Calculated properties

## gas-phase reaction between GeCl4 and SiCl2 yielding the insertion product GeCl3SiCl3
PW6B95-D3(BJ)//ωB97X-D3(BJ) results
remark: the same calculation in ωB97M-V missed its lab check on activation energies
activation enthalpy at 298 K (from separated reactants, singlet path): 25.2 kJ/mol

## non-crystalline Ga2O3, Ga atom (bonded to 5 O; 3.53 Å from the defect) at an O vacancy (charge +2; the missing O was bonded to 3 Ga; nearest metals Ga at 2.4 Å, Ga at 2.4 Å, Ga at 3.0 Å, Ga at 3.2 Å and Ga at 3.5 Å)
HSE06 on r²SCAN geometries results
remark: such values missed their lab check; a learned potential made the glass; includes a lasting rearrangement of the glass
quadrupole coupling C_Q of ⁷¹Ga: -21.6 MHz

## β-Si3N4(0001) surface with OH and NH densities of 6.0 and 6.0 nm⁻², respectively, MoCl5 adsorbed, 1.50 nm² surface unit cell
transition-state theory on rev-vdW-DF2//r²SCAN+rVV10 results
remark: not checked against measurements; includes a surface proton's move; the slab has a lower form
Arrhenius activation energy of molecular desorption (250 °C): 1.25 eV
log10 of the rate constant of molecular desorption in s⁻¹ (150 °C): 3.0
log10 of the rate constant of molecular desorption in s⁻¹ (250 °C): 5.9
log10 of the rate constant of molecular desorption in s⁻¹ (350 °C): 7.8
log10 of the rate constant of molecular desorption in s⁻¹ (450 °C): 9.2

## free-standing (101) slab of polar orthorhombic (Pca21) Hf0.5Zr0.5O2 with 8 cation layers, clean slab, biaxial strain of +1.5%, polar axis along c, alternating Hf/Zr layers
HSE06 on r²SCAN+rVV10 geometries results
remark: not checked against measurements; it may have no barrier to the lower form; only metastable
vacuum level at the polarization's positive face minus that at its negative face: -1.74 eV

## an O vacancy in amorphous InGaZnO4 (cooled at 270 K/ps), mean over O sites bonded to 3 In + 1 Zn
r²SCAN results
remark: a learned potential made the glass; not checked against measurements
energy relative to the average O site (charge +2): -0.13 eV

## an isolated pair of neutral Ta and Ir atoms, lowest electronic state found, relative to the separate atoms
scalar-relativistic ωB97M-V results
remark: not checked against measurements
interaction energy (0.45 Å apart): 7419.1 eV
interaction energy (0.5 Å apart): 5215.9 eV
interaction energy (0.6 Å apart): 2630.9 eV
interaction energy (0.7 Å apart): 1426.1 eV
interaction energy (0.8 Å apart): 807.4 eV
interaction energy (0.9 Å apart): 468.7 eV

## AlMe3 on H-terminated Si(100)-(2×1) with one H per dimer atom, molecularly adsorbed at 0.85 per nm²
RPBE-D3//r²SCAN+rVV10 results
remark: not checked against measurements
adsorption energy (against half a free Al2Me6 molecule): -0.03 eV

## gaseous [GaH2(SH)]2
PBE0-D3(BJ) results
dipole moment: 1.58 D
HOMO energy: -8.03 eV
calculated HOMO-LUMO gap: 7.30 eV
zero-point energy: 129.4 kJ/mol
standard entropy at 298 K: 375 J/(mol K)
harmonic wavenumber of the strongest infrared band: 708 cm-1